BiGaO3 (Cm, No. 8)
functional: r²SCAN+D4
E_form: -1.73 eV/atom

B7AlN4P4 (P3m1, No. 156)
functional: r²SCAN-L
E_form: -0.44 eV/atom

CsY2TlSe4 (P-6m2, No. 187), -0.5% uniaxial strain along [0001]
functional: PET-MAD-S 1.6 (machine-learned potential)
V/N: 30.8 Å3/atom

InS (C2/m, No. 12)
functional: HSE06+D3(BJ)
theoretical minimum vertical band gap: 1.495 eV
experimental value: InS (β, orthorhombic): smallest direct gap = 2.58 eV

LiAuTe (P63mc, No. 186)
functional: PBEsol
lowest optical phonon frequency at Γ (imaginary shown as negative): 25.52 cm-1

NaAcSeTe (R3m)
functional: HSE03
theoretical energy gap: 2.48 eV

Mg2BrI3 (Pm, No. 6), +3% uniaxial strain along [010], other dimensions held
functional: DD-r²SCANH
theoretical energy gap: 5.76 eV

TlTeH (P-1, No. 2)
functional: LDA
E_form: -0.06 eV/atom

In2Al2PBi3 (R3m, No. 160)
functional: PBEsol
remark: without LO-TO splitting
highest Γ-point phonon frequency: 397 cm-1

KRbAuBr3I (Pm, No. 6)
functional: SevenNet-l3i5 (machine-learned potential)
lowest optical phonon frequency at Γ (imaginary shown as negative): 23.87 cm-1

BiGaSeO6 (P312), on the lattice of BiGaTeO6
functional: r²SCAN+D3(BJ)
ε_s: 62.1

AgAlO2 (I-42d)
functional: MACE-MPA-0+D3(BJ) (machine-learned potential)
lowest optical phonon frequency at Γ (imaginary shown as negative): 51.33 cm-1

Ru3LiSi2 (P4/mmm, No. 123)
functional: PBEsol
remark: without LO-TO splitting
highest Γ-point phonon frequency: 489 cm-1

Sr2FeO3 (Immm)
functional: PBEsol
total magnetic moment per atom: 0.43 μB/atom

antiperovskite Ti3AlC, +2.4% biaxial strain in the (001) plane, other dimensions held
functional: WC
lowest optical phonon frequency at Γ (imaginary shown as negative): 213.6 cm-1

HfNbZn2 (Fm-3m, No. 225)
functional: PET-OMAD-S (machine-learned potential)
V/N: 16.4 Å3/atom

Lu2AlGaW2O12 (P-3, No. 147)
functional: HSE06
theoretical minimum vertical band gap: 5.123 eV

Hg2Zn2S3Se (P3m1, No. 156)
functional: PET-OMat-S (machine-learned potential)
Hill-averaged shear modulus G_H: 19.34 GPa
E_Hill: 51.79 GPa
C11: 75.18 GPa
C12: 39.45 GPa
C13: 36.79 GPa
C33: 111.7 GPa

CsLiCdTe2 (I-4m2, No. 119)
functional: PBEsol+D3(BJ)
theoretical minimum vertical band gap: 1.668 eV

ZrTi5O3 (P31m, No. 157)
functional: AM05
V/N: 12.7 Å3/atom

Zr2CoSi2 (C2/m, No. 12), +1.6% uniaxial strain along [010]
functional: MS-PBEl
theoretical energy gap: 0.00 eV

La2YHf (Pmmm)
functional: MS0
E_form: 0.17 eV/atom

Ba2SrCaSe4 (Cmmm, No. 65)
functional: HSE06
V/N: 32.8 Å3/atom

Co2NiMgN (P4/mmm, No. 123)
functional: PBEsol
v_t (polycrystal): 3.491 km/s
Debye temperature (elastic): 531.8 K

K2TlBiI4Br2 (P1, No. 1)
functional: MACE-MPA-0+D3(BJ) (machine-learned potential)
remark: without LO-TO splitting
highest Γ-point phonon frequency: 128 cm-1

Ca2SSe (R-3m), -0.75% biaxial strain in the (0001) plane
functional: rSCAN
V/N: 24.3 Å3/atom

Ga2Al3P2Bi3 (R3m, No. 160)
functional: PET-MAD-S 1.6 (machine-learned potential)
Hill-averaged shear modulus G_H: 30.44 GPa
E_Hill: 77.02 GPa
C11: 97.23 GPa
C12: 33.45 GPa
C13: 28.97 GPa
C33: 115.2 GPa

Sr2YS3 (P-3m1, No. 164)
functional: PET-OMat-S (machine-learned potential)
E_form: -2.08 eV/atom

ZnCd3STe3 (Cm, No. 8)
functional: PBEsol
remark: doubtful
ε_s: 11.9

MgLaGe2 (P4/mmm)
functional: optPBE-vdW
E_form: -0.48 eV/atom

Mg2Zn2STe3 (Cm, No. 8)
functional: PBEsol
E_form: -0.69 eV/atom

TaNbInC (P-6m2, No. 187)
functional: HSE06
E_form: -0.55 eV/atom